Calculated properties

Zr-alloyed SrTiO3 perovskite with 1 Zr on the Ti sublattice per 4 formula units, (111)-oriented film under +2% biaxial strain, space group P1, pseudocubic axes with a ≤ b ≤ c by DFT (LDA) (remark: the same calculation in r2SCAN+rVV10 missed its lab check; for one orientation of the dopants; the cell is polar, so this may be a frozen ferroelectric's response; r2SCAN+rVV10 missed a lab check of how strain shifts anatase's soft mode; omits the quantum motion that keeps real SrTiO3 non-polar) → soft-mode frequency along the b axis 94 1/cm, proportion of the ionic dielectric response along b arising from the soft phonon 0.10
perovskite SrTiO3, (110) film clamped to the lattice of SrIrO3, space group Cc, pseudocubic axes a ≤ b by r²SCAN+rVV10 (remark: this method missed its lab check; the cell is polar, so this may be a frozen ferroelectric's response; its symmetry isn't settled; r2SCAN+rVV10 missed a lab check of how strain shifts anatase's soft mode; omits the quantum motion that keeps real SrTiO3 non-polar) → soft-mode frequency along the b axis 39 1/cm, proportion of the ionic dielectric response along b arising from the soft phonon 0.51